Calculated properties

| compound | symmetry | case | functional | result |
|---|---|---|---|---|
| YIn<sub>2</sub>SbO<sub>7</sub> | #63 | interstitial Cl atom (Cl<sub>i</sub>) | r2SCAN, against HSE06's band edges | E<sub>C</sub> − E<sub>D</sub> 1.34 eV; depth of the defect's deepest level from the nearer band edge 1.34 eV |
| Y<sub>3</sub>O<sub>3</sub>(O<sub>2</sub>)<sub>2</sub> | #8 | - | HSE06 hybrid DFT | calculated minimum direct band gap 1.94 eV |
| AgCuSb<sub>2</sub>S<sub>4</sub> | #26 | - | HSE06 hybrid DFT | calculated minimum direct band gap 1.68 eV |
| BaSe<sub>3</sub>S<sub>4</sub> | #143 | - | DFT (PBEsol) | rigidity modulus 7 GPa; Young modulus 19 GPa |